Compound, Case, Functional, "q_Bader(Si, reacting atom) at the TS [e]", "q_Bader(F, reacting atom) at the TS [e]", "q_Bader(Nb, reacting atom) at the TS [e]", "q_Bader(Cl, reacting atom) at the TS [e]"
α-cristobalite SiO2(101) with 4.9 F atoms per nm², "ligand transfer F* + NbCl5 → Cl* + NbFCl4, which hands Cl to a top Si atom (originally bonded to 3 O and 1 F), 1.63 nm² cell", r²SCAN+rVV10, 3.32, -0.84, 2.49, -0.62